Computed values

With r²SCAN on r²SCAN+rVV10 geometries, we obtain for a vacancy of N at the 180° domain wall on (11-20) in wurtzite AlN (the armchair inversion boundary, charge +1, one defect per 107 Å² of wall, wall moving held flat) (remark: not checked against measurements) an energy barrier for moving the defect-free domain wall over the same wall area of 2.048 eV.
With r²SCAN, we obtain for a Zn atom (bonded to 4 O; 2.47 Å from the defect) at an O vacancy (charge +2; the missing O was bonded to 1 In and 3 Zn; nearest metals Zn at 2.3 Å, Zn at 2.3 Å, Zn at 2.5 Å, In at 2.5 Å and Zn at 3.0 Å) in a-In-Zn-O (cation ratio In:Zn = 1:1) (remark: not checked against measurements; a learned potential made the glass; without the cell's charged background, about 0.2 eV higher per unit of positive charge; with the core hole its sign may differ) an initial-state zinc 1s core-electron binding energy minus its mean value in the film without defects of 0.87 eV and a defect-induced initial-state shift in the Zn 1s binding energy of the same atom of 0.84 eV.
Calculations on zinc vacancies in rhombohedral GaInZnO4 (R3m) (orientationally averaged, ordered configuration, 1×10²⁰ cm⁻³ defects in the -2 charge state, without scattering by free carriers) with PBEsol (partly with r²SCAN force constants) + T-matrix and Boltzmann transport (remark: the same calculation in r2SCAN missed its lab check on dopants that give free carriers; the defect's scattering is probably a little low; the real, disordered material conducts heat much less well; a lower structure may have been missed; this charge state may not be the stable one) yield a κ_lat(200 K) of 26.9 W m-1 K-1, a κ_lat(400 K) of 13.0 W m-1 K-1 and a κ_lat(600 K) of 8.61 W m-1 K-1.
Calculations on the gas-phase reaction Hf(SiCl3)Cl3 → HfCl3 + SiCl3 with a collision-limit estimate on ωB97M(2)//PBE0-D3(BJ) (remark: not checked against measurements) yield a log10 of the upper-bound first-order rate constant (s⁻¹) in the high-pressure limit at 200 °C of -10.2, a log10 of the upper-bound first-order rate constant (s⁻¹) in the high-pressure limit at 300 °C of -5.0 and a log10 of the upper-bound first-order rate constant (s⁻¹) in the high-pressure limit at 400 °C of -1.4.
Calculations on the Ni interstitial (Ni(i)) in α-Ge (charge state q = 0) with HSE06 (partly with r²SCAN force constants) + T-matrix and Boltzmann transport (remark: the same calculation in r2SCAN missed its lab check; rough, as an atom is too loosely held to be harmonic) yield a κL at 300 K with 1 × 10¹⁷ defects/cm³ of 66.4 W m-1 K-1, a κL at 300 K with 1 × 10¹⁸ defects/cm³ of 66.0 W m-1 K-1, a lattice thermal conductivity at 300 K for a defect concentration of 1 × 10¹⁹ cm⁻³ of 62.3 W m-1 K-1, a lattice thermal conductivity at 300 K for a defect concentration of 1 × 10²⁰ cm⁻³ of 46.6 W m-1 K-1 and a 300 K lattice thermal conductivity at a defect density of 1E21 cm-3 of 24.2 W m-1 K-1.
With transition-state theory on PBE0-D3(BJ), we obtain for the gas-phase reaction Ge(OiPr)4 → Ge(OH)(OiPr)3 + propene (remark: not checked against measurements) a log10 k_uni (s⁻¹) in the high-pressure limit at 200 °C of -12.3, a log10 k_uni (s⁻¹) in the high-pressure limit at 300 °C of -7.7 and a log10 k_uni (s⁻¹) in the high-pressure limit at 400 °C of -4.4.
Calculations on the etch step *PtF5 + *F → PtF6(g) (the Pt is an adatom, and takes F from the terrace) on Pt(111) + 8.4 F nm⁻² (terrace) (1.07 nm^2 surface supercell) with RPBE//r²SCAN+rVV10 (remark: not checked against measurements; its electronic state is in doubt; the initial surface has a lower form; the open-shell product is less sure) yield a reaction energy to the separated products of 0.06 eV.
With transition-state theory on ωB97M-V//r²SCAN+rVV10 (no better than guessing on published processes), we obtain for the initial uptake of (benzene)(1,3-cyclohexadiene)ruthenium with no inhibitor on dimerized Si(100) (2×1) with one Si-H bond on every dimer atom vs. a-SiO2 with [OH] = 4.1 nm⁻² (precursor gas at 10 Pa) (remark: r2SCAN+rVV10 missed its lab check on sticking probabilities; first steps on ideal surfaces, not a film's selectivity; one patch of a glass that a learned potential made; the limits are for a further step that takes 1 s or no time; the slab has a lower form; this approach missed its lab check on selectivity; uptake on H-terminated Si may be too low; uptake on SiO2 may be too low) a lower limit of log₁₀[r_uptake(H-terminated Si)/r_uptake(SiO2)] at 150 °C of -11.2 and an upper limit of the log10 uptake rate ratio, H-terminated Si vs. SiO2, at 150 °C of -7.2.
Calculations on gaseous GeCl2(NH2)⁻ (singlet, anion of: amidodichlorogermanium) with ωB97X-D3(BJ) yield a q_Hirshfeld(Ge) of 0.05 e, a minimum Hirshfeld charge on a single Cl atom of -0.42 e, a most positive Hirshfeld charge on a single Cl atom of -0.37 e and a Hirshfeld charge of the amido ligand of -0.26 e.
Calculations on a (100) slab of cubic AlRu (Pm-3m) (outer planes as cut: Al/Ru/Al/Ru at depths of 0.0/1.5/3.0/4.5 Å) with rev-vdW-DF2 (remark: not checked against measurements) yield a surface energy per unit area (at mid-range chemical potentials) of 1.74 J/m^2, a surface energy per unit area (Al-poor limit) of 1.93 J/m^2 and a surface energy per unit area (Al-rich limit) of 1.56 J/m^2.
Calculations on tetragonal (P42/nmc) Hf0.5Zr0.5O2 with Bi on 12.5% of the cation sites and compensating vacancies on 3.12% of the O sites (stress-free, one quasi-random Hf14Zr14Bi4O62 cell) with r²SCAN (remark: not checked against measurements; the tetragonal cell is distorted, and is tetragonal only on average) yield a shortest cell edge in the pseudocubic setting of 5.128 Å, a median of the three pseudocubic lattice parameters of 5.141 Å and a longest pseudocubic axis of 5.245 Å.
Calculations on N2O adsorption on isolated single-layer h-BN without a substrate (0.74 intact molecules per nm²) with HSE06-D3//r²SCAN+rVV10 (remark: not checked against measurements) yield an energy of adsorption, negative when adsorption is favorable of -0.16 eV.
Calculations on the gas-phase reaction LuEt3 → LuEt2 + Et with a collision-limit estimate on ωB97M-V//PBE0-D3(BJ) (remark: not checked against measurements) yield a log10 of the upper-bound first-order rate constant (s⁻¹) in the high-pressure limit at 200 °C of -9.6, a log10 of the upper-bound first-order rate constant (s⁻¹) in the high-pressure limit at 300 °C of -4.3 and a log10 of the upper-bound first-order rate constant (s⁻¹) in the high-pressure limit at 400 °C of -0.6.
Calculations on an isolated pair of neutral Br and Au atoms (lowest electronic state found, head-on collision, by centre-of-mass energy) with scalar-relativistic LDA (remark: not checked against measurements) yield a r_min at 1 eV of 1.799 Å, a r_min at 3 eV of 1.735 Å, a r_min at 10 eV of 1.600 Å, a r_min at 30 eV of 1.412 Å, a r_min at 100 eV of 1.166 Å and a r_min at 300 eV of 0.939 Å.
With rev-vdW-DF2, we obtain for the loss of one H atom from adsorbed AlH2(CH2CHCH2) to the Al/Ir-terminated IrAl(110) surface, leaving AlH(CH2CHCH2)* and H* a TS Al···H distance (bond cleavage) of 2.81 Å, a ν‡ (magnitude of the imaginary frequency, fixed slab) of 408 cm-1, a net atomic Bader charges summed over the adsorbate in the transition state of 0.90 e and a zero-point energy correction to the forward activation energy of -0.06 eV.
With r²SCAN+rVV10//rev-vdW-DF2, we obtain for CH3NCH2 adsorbed on Ni/Si-terminated NiSi(111) (remark: the same calculation in rev-vdW-DF2 missed its lab check on binding energies) a Gibbs free energy change on adsorption (harmonic) at 200 °C and 10 Pa of -1.33 eV, a Gibbs free energy change on adsorption (harmonic) at 300 °C and 10 Pa of -1.05 eV and a Gibbs free energy change on adsorption (harmonic) at 400 °C and 10 Pa of -0.77 eV.